{"compound": "an α-In2Se3-type monolayer of AlInSSe2 (Se-Al-S-In-Se from the bottom)", "system": "the polar form is the one with its fourfold metal below, uniform polarization reversal at fixed lattice, at the transition state", "method": "r²SCAN+rVV10", "remark": "not checked against measurements", "longest In-Se distance for 4-coordinate In [Å]": 2.62}